tetragonal MnFeNi6 in P4/mmm, tetragonal by PET-OMat-S (machine-learned potential) -> wavenumber of the lowest-lying optical phonon at the Brillouin zone centre (negative if imaginary) 88.79 cm-1
Cd2STe in P-4m2 by PET-OMat-S (machine-learned potential) -> wavenumber of the lowest-lying optical phonon at the Brillouin zone centre (negative if imaginary) 42.81 cm-1
hexagonal TiCu in P6_3/mmc, hexagonal by DFT-PBEsol -> wavenumber of the lowest-lying optical phonon at the Brillouin zone centre (negative if imaginary) 122.9 cm-1
orthorhombic BaZrSi2 in Amm2, orthorhombic by MACE-MPA-0 (machine-learned potential) -> wavenumber of the lowest-lying optical phonon at the Brillouin zone centre (negative if imaginary) 87.81 cm-1
zinc-blende CuCl in F-43m, +0.75% biaxial strain in the (110) plane by GFN1-xTB (tight binding) -> wavenumber of the lowest-lying optical phonon at the Brillouin zone centre (negative if imaginary) 214.1 cm-1
vacancy-ordered double perovskite caesium zirconium chloride by DFT-PBE -> wavenumber of the lowest-lying optical phonon at the Brillouin zone centre (negative if imaginary) 29.69 cm-1, one-third of the trace of the high-frequency dielectric tensor 2.747, orientationally averaged refractive index in the long-wavelength limit 1.657, birefringence Δn (n_e − n_o) 0.000
In3AlO6 in Cm by MACE-MPA-0+D3(BJ) (machine-learned potential) -> wavenumber of the lowest-lying optical phonon at the Brillouin zone centre (negative if imaginary) -64.35 cm-1
HfZr2N3 in P-3m1 by PET-MAD-S 1.6 (machine-learned potential) -> wavenumber of the lowest-lying optical phonon at the Brillouin zone centre (negative if imaginary) 74.18 cm-1
tetragonal lead scandium tantalum oxide in P4/mmm, tetragonal by DFT (LDA) -> wavenumber of the lowest-lying optical phonon at the Brillouin zone centre (negative if imaginary) -131.8 cm-1, one-third of the trace of the high-frequency dielectric tensor 7.115
hcp lutecium, -1.5% uniaxial strain along [0001] by DFT-PBE -> wavenumber of the lowest-lying optical phonon at the Brillouin zone centre (negative if imaginary) 71.66 cm-1
alpha-LiAlO2 in R-3m, +1.6% uniaxial strain along [1-100] by DFT-PBE -> wavenumber of the lowest-lying optical phonon at the Brillouin zone centre (negative if imaginary) 209.6 cm-1
CuZnO2 in P4/mmm by MACE-MPA-0 (machine-learned potential) -> wavenumber of the lowest-lying optical phonon at the Brillouin zone centre (negative if imaginary) 115.9 cm-1
tetragonal niobium monoarsenide in I4_1md, tetragonal, on the lattice of NbP by DFT-PBEsol -> wavenumber of the lowest-lying optical phonon at the Brillouin zone centre (negative if imaginary) 162.2 cm-1
rhombohedral yttrium sesquioxide in R-3c, rhombohedral by PET-MAD-S 1.6 (machine-learned potential) -> wavenumber of the lowest-lying optical phonon at the Brillouin zone centre (negative if imaginary) 155.6 cm-1
rhombohedral K4ZnBiAs in R3m, rhombohedral, -1% biaxial strain in the (10-10) plane by DFT-PBE -> wavenumber of the lowest-lying optical phonon at the Brillouin zone centre (negative if imaginary) 23.94 cm-1
MgZnSnO4 in Imma by SevenNet-0 (machine-learned potential) -> wavenumber of the lowest-lying optical phonon at the Brillouin zone centre (negative if imaginary) 71.40 cm-1